When Mn₃Pt₅ (No. 10) (ε_biax = -0.5% in the (001) plane) is calculated with PET-OMat-S (machine-learned potential), the energy relative to the unstrained structure is 0.732 meV atom⁻¹ and the direction-averaged in-plane stress σ_ip (positive for tension) is -1.516 GPa.
When Mg₄SnSe₅ (No. 166) ([0001], [112̄0] shear strain component = +2.25%) is calculated with r²SCAN+D3(BJ), the calculated direct band gap is 1.882 eV.
When Sn₄C₅ (No. 12) (lattice parameters set to Sn₄N₅ values) is calculated with PBEsol, the density of states N(E) averaged over approximately E_F ± 0.2 eV is 0.539 states/eV per atom.
We ran HSE06 on La₂O₂Cl₅ (No. 65) (remark: doubtful: it includes the strain energy of another functional's geometry) and found that its formation energy is -1.7 eV per atom.
When Ba₂TlPCl₂ (No. 187) is calculated with r²SCAN (remark: without LO-TO splitting), the ω_max(Γ) is 250 cm-1.
We ran PBEsol on LaAgSeTe (R-3m) and found that its mean atomic volume is 28 Å³/atom.
When IrCoNiSi₆ (No. 44) is calculated with MACE-MPA-0 (machine-learned potential), the mean atomic volume is 14 Å³/atom.
We ran PBEsol on Na₃CrBr₆ (No. 163) and found that its Debye temperature from elastic constants is 148.4 K.
When L12 Pt₃Ga (No. 221) ([110], [001] shear strain component = +2.25%) is calculated with PBEsol, the density of states N(E) averaged over approximately E_F ± 0.2 eV is 0.648 states/eV per atom, the average Fermi velocity is 3.553 10⁵ m/s, the energy relative to the unstrained structure is 2.542 meV atom⁻¹ and the shearing stress (τ) is 2.529 GPa.
When CaAl₂Sb (No. 123) (lattice parameters set to CaIn₂Sb values) is calculated with r²SCAN+SOC (remark: doubtful), the average Fermi velocity is 7.346 10⁵ m/s.
We ran PBEsol on MgCd2ZnS4 (P-42m) (on the lattice of MgCd2ZnSe4) and found that its incompressibility is 33 GPa.
We ran r²SCAN on chromium titanium aluminum carbide (No. 194) (under 5 GPa pressure) and found that its calculated band gap E_g is 0.0 eV.
When YZr₂Au₃ (No. 123) is calculated with r²SCAN, the formation energy is -0.6 eV per atom.
We ran r²SCAN on Lu₃ScSb₄ (No. 221) (+3% strain along the [111] axis, no transverse cell relaxation) and found that its mean nearest-neighbour distance is 3.046 angstrom, its minimum distance from Sc to its nearest neighbors is 3.046 angstrom and its distance from scandium to the furthest atom in its first coordination sphere is 3.046 angstrom.
We ran r²SCAN0 on C₁₀H₁₄O₄Pt (No. 2) (ε_biax = +1% in the (001) plane) and found that its calculated direct band gap is 4.627 eV.
When Rb₂LiNiF₆ (No. 225) is calculated with TASK, the density of states N(E) averaged over approximately E_F ± 0.2 eV is 0.468 states/eV per atom, the electron spin polarization in an energy window around E_F is 100 % and the largest atomic spin magnetic moment is 0.959 μ_B.
When Ag₃PtGa₃Ge₂ (No. 189) is calculated with PET-MAD-S 1.6 (machine-learned potential) (remark: without LO-TO splitting), the ω_max(Γ) is 182 cm-1.
When Co₄Ni (No. 71) (ε_biax = -1% in the (100) plane) is calculated with vdW-DF-cx, the magnetic moment per atom is 1.4 Bohr magnetons per atom.
We ran GAM on CdRhF6 (P-31c) (remark: doubtful: it includes the strain energy of another functional's geometry) and found that its formation energy is -1.8 eV per atom.
We ran r²SCAN on SnSi₈C (No. 160) and found that its mean atomic volume is 19 Å³/atom.
We ran r²SCAN+D3(BJ) on NbMoS₄ (No. 10) and found that its refractive index at 193 nm is 1.842 and its imaginary part of the refractive index at 193 nm is 2.230.
We ran MACE-MPA-0 (machine-learned potential) on Ru₂Ga₂Ge (No. 164) and found that its mean atomic volume is 16 Å³/atom.
We ran vdW-DF-cx on Ba₂Cu₂BiSbF₂ (No. 99) (remark: doubtful: it includes the strain energy of another functional's geometry) and found that its formation energy is -1.7 eV per atom.
When LiFeO₃ (No. 148) is calculated with r²SCAN, the unit-cell edge length a is 4.823 angstrom, the lattice constant c is 13.77 angstrom, the density is 3.980 g cm⁻³ and the mean nearest-neighbour distance is 1.852 angstrom.